DFT results

Within DD-RSH-CAM, Au3NbSe3Te [R3m] is found to have an optical absorption threshold at 10 per micron of 2.669 eV, a reflectance R at λ = 589 nm of 27.81 %, a refractive index at a wavelength of 589 nm of 3.231, an imaginary part of the refractive index at 589 nm of 0.000, a refractive index at a wavelength of 193 nm of 1.771 and an imaginary part of the refractive index at 193 nm of 1.491. Within r2SCAN+rVV10, ZrCo2Sb [P6_3/mmc] is found to have a density of states within about 0.2 eV of the Fermi energy of 0.844 states/eV per atom. ScTaO4 [P2_1] was studied in r2SCAN meta-GGA, where its shortest O–neighbor distance in the first coordination shell equals 1.950 Å and its maximum first-shell O–neighbour separation r_max equals 2.282 Å. Nb2MoS2Se4 [P3m1] was studied in GFN1-xTB (tight binding) (remark: doubtful: it relaxed to a cell whose proportions differ from the given one's by over 8%), where its volume equals 18.2 Å³/atom. Cd2FeHgTe4 [Pmm2] (+0.75% axial strain in the [010] direction) was studied in DFT (PBEsol), where its max. atomic spin moment m_s equals 3.069 μ_B, its ΔE vs. the undeformed cell equals 0.239 meV per atom and its uniaxial tensile stress (negative in compression) equals 0.315 GPa. GdPdSn2 [P4/nmm] was studied in PET-OMat-S (machine-learned potential), where its volume equals 23.8 Å³/atom. Y3Co7Pt2 [R-3m] was studied in MACE-MPA-0 (machine-learned potential), where its volume equals 15.6 Å³/atom. Within DFT (PBEsol), Y6ScInN8 [P2/m] is found to have a volume of 13.7 Å³/atom. Within DFT-LDA, PuGa [P4/mmm] (remark: not the ground state) is found to have a magnetic moment per atom of 2.48 μ_B/atom. Bi3SbV4O16 [P2] was studied in r2SCAN meta-GGA, where its a-axis lattice constant equals 5.016 Å, its cell parameter along the b axis equals 12.00 Å, its c equals 5.298 Å, its mass per unit volume equals 6.292 g cm⁻³, its ⟨d_NN⟩ equals 1.818 Å and its cell angle beta (conventional cell) equals 90.19 deg. TaNi4Al5 [P4/mmm] (+1.5% equibiaxial strain in (001)) was studied in MACE-MPA-0 (machine-learned potential), where its volume equals 13.0 Å³/atom. Within PET-OMat-S (machine-learned potential), Pd12AuIn3 [P4/mmm] is found to have an E_f of -0.35 eV/atom. Within DFT-LDA, GeBr4 [I-42m] (under an applied pressure of 1.5 GPa) is found to have a theoretical minimum direct energy gap of 2.758 eV. CoPtSi [P4/nmm] (-2.25% uniaxial strain along [001]) was studied in r2SCAN meta-GGA, where its mean transverse normal strain equals 0.913 %. La3Cu4Ga4 [I-43m] was studied in PET-OMat-S (machine-learned potential), where its G_VRH equals 28.11 GPa, its E_Hill equals 74.88 GPa, its c11 equals 120.0 GPa, its c12 equals 51.43 GPa, its c44 equals 24.60 GPa and its Poisson's ratio ν_H in the Hill approximation equals 0.332. Pd12AuSn3 [P4/mmm] (-2% axial strain in the [001] direction) was studied in DFT (PBEsol), where its density of states within about 0.4 eV of the Fermi energy equals 0.709 states/eV per atom, its ΔE vs. the undeformed cell equals 1.803 meV per atom and its uniaxial tensile stress (negative in compression) equals -1.761 GPa. ScZr2Cu3Al3 [Amm2] was studied in HSE06 hybrid DFT, where its volume equals 16.7 Å³/atom. Within MS-B86bl, HfTaV2Ge2 [P4mm] is found to have a volume of 15.7 Å³/atom. Within vdW-DF3-opt1, ZnGa2O4 spinel (uniaxial [001] strain of +1.6%, laterally clamped) is found to have a theoretical minimum direct energy gap of 2.514 eV. Within SevenNet-0 (machine-learned potential), Cu8Ag3 [C2/m] (remark: without LO-TO splitting) is found to have a maximum zone-center phonon frequency (no LO-TO splitting) of 204 cm^-1. Within HSE06+D3, InGaAlTe3 [Cm] (+2.4% equibiaxial strain in (001)) is found to have an a-axis lattice constant of 18.57 Å, a cell parameter along the b axis of 4.258 Å, a c of 10.87 Å, a mass per unit volume of 4.793 g cm⁻³, a ⟨d_NN⟩ of 2.631 Å and a shortest Te–neighbor distance in the first coordination shell of 2.632 Å. Within HSE06 hybrid DFT, YLu3Cu4C4 [Pmm2] (remark: doubtful: it includes the strain energy of another functional's geometry) is found to have a ΔE vs. I-42m order of -0.033 meV per atom. Mn4Co8ZnIn3 [Pm-3m] was studied in r2SCAN meta-GGA, where its magnetic moment per atom equals 1.44 μ_B/atom. CrB-type ScSi was studied in mBEEF, where its density of states within about 0.2 eV of the Fermi energy equals 0.487 states/eV per atom and its average Fermi velocity equals 4.568 10⁵ m/s. Mn2FeSi [I4/mmm] was studied in DFT (PBEsol) (remark: doubtful), where its frequency of the lowest Γ-point optical mode (negative values denote imaginary frequencies) equals 179.4 cm^-1. CuMoF6 [R-3] was studied in MS-B86bl, where its magnetic moment per atom equals 0.12 μ_B/atom. Within DFT-LDA, Ba4PbSeI2 [P2/m] is found to have a reflectance R at λ = 589 nm of 24.73 %, a refractive index at a wavelength of 589 nm of 2.443, an imaginary part of the refractive index at 589 nm of 1.062, a refractive index at a wavelength of 193 nm of 1.401 and an imaginary part of the refractive index at 193 nm of 1.452. GaSb2Se [C2/m] (initialized in the C2/m phase) was studied in r2SCANh, where its theoretical band gap equals 0.71 eV. In3Ga2AsSb4 [Imm2] was studied in SevenNet-0 (machine-learned potential), where its E_f equals -0.14 eV/atom. InGa4AlN6 [Pmm2] was studied in HSEsol, where its reflectance R at λ = 589 nm equals 16.19 %, its refractive index at a wavelength of 589 nm equals 2.347, its imaginary part of the refractive index at 589 nm equals 0.000, its refractive index at a wavelength of 193 nm equals 2.729 and its imaginary part of the refractive index at 193 nm equals 0.568. Co7Ru [I4/mmm] was studied in r2SCAN meta-GGA, where its volume equals 11.5 Å³/atom. Within DFT (PBEsol), CoVAl [I4mm] is found to have a mass per unit volume of 6.246 g cm⁻³, a ⟨d_NN⟩ of 2.450 Å, an a-axis lattice constant of 2.745 Å, a c of 9.655 Å and an average nearest-neighbor distance at the 14-coordinate V site of 2.697 Å.